Simulation summary

compound, symmetry, system, method, remark, substitution energy [eV]
Ca2 S6 Y3, "C2/m, No. 12", "N dopant on a S site (site 2 of 2), 1 in 18", DFT (PBEsol), -, 1.58
Mg3 Sc12 Zr1, "P4/mmm, No. 123", "Hf dopant on a Sc site (site 2 of 5), 1 in 24", r2SCAN+SOC, doubtful: it includes the strain energy of another functional's geometry, 0.00
InGaS3, P61, "Hf substituting for In, 1 in 6", DFT-LDA, doubtful: it includes the strain energy of another functional's geometry, -1.25
bilayer nickelate La-326, -, "F dopant on an O site (4-fold site), 1 in 18", r2SCAN meta-GGA, "doubtful: the cells may be in different spin or electronic states, so their differences needn't come from the stated change", -2.53
As2 Cu1 Y1, "C2/m, No. 12", "Si dopant on an As site (4-fold site), 1 in 16", r2SCAN meta-GGA, "doubtful: the cells may differ in a second way, such as a distortion that only some of them made, so their differences needn't come from the stated change", 1.22
B2 Nb3, "P4/mbm, No. 127", "Mg dopant on a Nb site (12-fold site), 1 in 18", WC, doubtful: it includes the strain energy of another functional's geometry, 1.51
ordered Cs0.5K0.5O, "C2/c, No. 15", "Ca dopant on a K site, 1 in 8", DFT-LDA, doubtful: it includes the strain energy of another functional's geometry, -0.29
Mg2Mo3O8, P63mc, "Bi substituting for Mg (6-fold site), 1 in 4", optB88-vdW, doubtful: it includes the strain energy of another functional's geometry, 4.63
La1 Mg2 Pt2, "I4/mmm, No. 139", "Au dopant on a Pt site, 1 in 10", DFT-LDA, doubtful: it includes the strain energy of another functional's geometry, 0.52
Ba4PdZn3, Pmm2, "In substituting for Zn (site 3 of 3), 1 in 12", PET-OMat-S (machine-learned potential), -, -0.36
BaRh2In9, P6/mmm, "Ge substituting for In (10-fold site), 1 in 18", r2SCAN+SOC, doubtful: it includes the strain energy of another functional's geometry, 0.77
Sc8Bi3AsTe4, R-3m, "S substituting for Te (site 1 of 2), 1 in 8", BEEF-vdW, doubtful: it includes the strain energy of another functional's geometry, -0.33
C4 Nb2 Ti3, "C2/m, No. 12", "B dopant on a C site (next to 1 Nb and 5 Ti), 1 in 12", DFT (PBEsol), -, 1.01
Fe3Ge, Fm-3m, "Au substituting for Fe (next to 8 Fe), 1 in 24", SevenNet-0 (machine-learned potential), -, 1.61
Ta2Co6B, Fm-3m, "N substituting for B, 1 in 4", DFT (PBEsol), -, 0.51
Au1 C1 Ni3, "Pm-3m, No. 221", "Cu dopant on an Au site, 1 in 8", PET-OMat-S (machine-learned potential), -, -0.02
lutetium digermanate (Lu2Ge2O7), "C2/m, No. 12", "Cl dopant on an O site (site 3 of 3), 1 in 21", r2SCAN meta-GGA, -, 3.78
BiSb2GaTe6, P1, "As substituting for Te (site 2 of 6), 1 in 18", DFT-LDA, "doubtful: the cells may differ in a second way, such as a distortion that only some of them made, so their differences needn't come from the stated change", 0.63
Mg2 S7 Zn5, "R3m, No. 160", "Li dopant on a Mg site (site 2 of 2), 1 in 6", HSE06 hybrid DFT, doubtful: it includes the strain energy of another functional's geometry, 2.63
ordered Cd0.6Zn0.4Se0.4Te0.6, "Cm, No. 8", "Hg dopant on a Cd site (next to 4 Se), 1 in 9", HSE06 hybrid DFT, doubtful: it includes the strain energy of another functional's geometry, 0.90
trigermanium tetranitride (Ge3N4), "I41/amd, No. 141", "Mo dopant on a Ge site (6-fold site), 1 in 12", r2SCAN+rVV10, -, 0.94
Fe1 Hf2 V3, "R-3m, No. 166", "Zr dopant on a Hf site, 1 in 8", PET-MAD-S 1.6 (machine-learned potential), -, 0.09
Ba1 Ga1 O8 P2, "C2/m, No. 12", "S dopant on a P site, 1 in 8", r2SCAN meta-GGA, -, 1.24
Au1 Pd3 Sb6 Sn2, "R-3, No. 148", "Ag dopant on a Pd site, 1 in 6", DFT (PBEsol), -, 1.35
V2Pt2S3Se5, Cm, "Cl substituting for S (site 2 of 3), 1 in 6", PET-OMat-S+D3(BJ) (machine-learned potential), -, 0.13
9R-barium ruthenium trioxide, "R-3m, No. 166", "Ag dopant on a Ru site (site 2 of 2), 1 in 6", DFT (PBEsol), -, 3.10
scheelite-type scandium orthovanadate, "I41/a, No. 88", "Bi dopant on a Sc site, 1 in 8", HSE06 hybrid DFT, -, 6.65
Cu2CdSiS4, Pmn21, "Pt substituting for Si, 1 in 4", DFT (PBEsol), -, 2.84
Ge7 Sn5, "P3, No. 143", "Mn dopant on a Sn site (next to 1 Ge and 3 Sn), 1 in 15", MACE-MPA-0 (machine-learned potential), -, 1.57
ordered GaAs0.5Sb0.5, "Cm, No. 8", "Pb dopant on a Ga site (site 4 of 8), 1 in 24", DFT (PBEsol), doubtful, 1.32
Mg1 S3 Te3 Zn5, "P3m1, No. 156", "As dopant on a S site (site 1 of 3), 1 in 9", PET-MAD-S 1.6+D3(BJ) (machine-learned potential), -, 1.78
Mn4 Rh1 Ta1, "F-43m, No. 216", "Ni dopant on a Rh site, 1 in 4", rMS-RPBEl, doubtful: it includes the strain energy of another functional's geometry, 0.80